Computed values

LDA on r²SCAN+rVV10 geometries run on freestanding (100)-oriented Hf0.5Zr0.5O2 thin film 6 cation layers thick, cut from the ferroelectric orthorhombic Pca2_1 phase, polar axis c, Hf and Zr in alternating planes, 1×2 cell, bare, doped with 2 In for Hf and 1 O vacancy per 51 Å² cell, dopants in the second cation layer at the face with the lower vacuum level before doping (remark: the same calculation in r2SCAN+rVV10 missed its lab check; the doped film is only metastable with the dopants in the middle; includes a rearrangement of a face with the dopants in the middle) finished: segregation energy from the film's middle (negative if favorable) = -0.162 eV per In